Simulation summary

K2ZrTaO6 (Fm-3m), +2.25% biaxial strain in the (001) plane
functional: SevenNet-l3i5 (machine-learned potential)
volume per atom: 14.6 A^3/atom

NiTa2Cl12 (P-1)
functional: rVV10
volume per atom: 23.7 A^3/atom

W2TaSe6 (Cm)
functional: rev-vdW-DF2
volume per atom: 20.9 A^3/atom

CaMnRhP2 (I-4m2)
functional: r2SCAN
volume per atom: 15.6 A^3/atom